With r2SCAN+rVV10, we obtain for a neutral missing B atom (site 2 of 3) in hP12-tungsten diboride (space group P63/mmc) (48 atoms per supercell) an average DOS within approximately ±0.4 eV of the Fermi level of 0.267 states/eV per atom.

Calculations on TaNb2N3 (space group P21/m) with DFT (PBEsol) yield an average DOS within approximately ±0.4 eV of the Fermi level of 0.406 states/eV per atom.

Calculations on a B-on-C substitution (site 3 of 6) in ZrNb3Si2C6 (space group P3m1) (on 1 of 18 sublattice sites) with r2SCAN meta-GGA (remark: doubtful: the average over energy may be far from the value at the Fermi level itself, and can even change the other way) yield an average DOS within approximately ±0.4 eV of the Fermi level of 0.294 states/eV per atom.

With DFT (PBEsol), we obtain for ZrWC (space group P3m1) an average DOS within approximately ±0.4 eV of the Fermi level of 0.578 states/eV per atom.